First-principles data

When P at the coincidence interface of Mo(001) with TiN(001) (most stable site, one solute atom per 0.79 nm², matched at 8:9 surface cells, rotated by 45°, TiN strained by -0.7% and -0.7%) is calculated with r²SCAN (remark: an idealized interface, with no sites tried inside the TiN), the solute-to-nearest-Ti distance for the P solute is 2.55 angstrom, the solute-to-nearest-Mo distance for the P solute is 2.59 angstrom, the Bader partial charge of the P impurity atom is -1.33 e and the volume of the Voronoi polyhedron around the P solute is 13.9 Å^3.

When P replacing Si at the coherent interface between C54-TiSi₂(001) and O-terminated α-quartz SiO₂(0001) (most stable site, one solute atom per 0.59 nm², matched at 1:1 surface cells, rotated by 0.1°, SiO2 strained by -2.9% and -3.4%, with a the shortest axis and c the longest) is calculated with r²SCAN (remark: an idealized interface, with no sites tried inside the SiO2), the solute-to-nearest-Ti distance for the P solute is 2.33 angstrom, the solute-to-nearest-Si distance for the P solute is 2.48 angstrom, the solute-to-nearest-O distance for the P solute is 3.14 angstrom, the Bader partial charge of the P impurity atom is -1.24 e and the volume of the Voronoi polyhedron around the P solute is 14.3 Å^3.

When P substituting for Si at the coincidence interface of tetragonal WSi₂(110) with Ti-terminated TiN(111) (lowest-energy site, one solute atom per 0.71 nm², 4:9 surface unit cell match, twist angle 0.2°, TiN strain 1.2% and 0.4%) is calculated with r²SCAN (remark: an idealized interface, with no sites tried inside the TiN), the solute-to-nearest-Ti distance for the P solute is 2.40 angstrom, the solute-to-nearest-W distance for the P solute is 2.46 angstrom, the solute-to-nearest-Si distance for the P solute is 2.52 angstrom, the Bader partial charge of the P impurity atom is -0.99 e, the Hirshfeld spin moment of the P solute is 0.00 μ_B and the volume of the Voronoi polyhedron around the P solute is 13.1 Å^3.